First-principles data

* Nb2Au3 [Immm]: LDA DOS within ~0.2 eV of E_F 0.737 states/eV per atom
* Y2Lu2O [P4/mmm]: BEEF-vdW DOS within ~0.2 eV of E_F 1.166 states/eV per atom